Task: estimate the transition-state theory on ωB97M-V//r²SCAN+rVV10 result for MoO2Cl2 adsorbed on a full inhibitor layer of acetylacetone (enol) (bound by Hacac + OH* → C5H7O2* + H2O; 0.7 per nm²) on methylated amorphous SiO2 (a model of SiOCH), with 2.8 Si-CH3 and 1.4 OH per nm² (1.45 nm² cell, gas at 10 Pa) (remark: not checked against measurements; one patch of a glass that a learned potential made; the slab may have a lower form; with estimated vibrations).
Answer: log₁₀ of the equilibrium fractional surface coverage of the undissociated molecule at 400 °C, reactions excluded -9.6